Simulation summary

With DFT-PBEsol, we obtain for Ag2HfS2Se in C2/m an Ag-site bond length averaged over the 7 nearest neighbours of 2.768 Å.

With DFT-PBEsol, we obtain for CdAg2Cl4 in C2/m an Ag-site bond length averaged over the 7 nearest neighbours of 2.980 Å.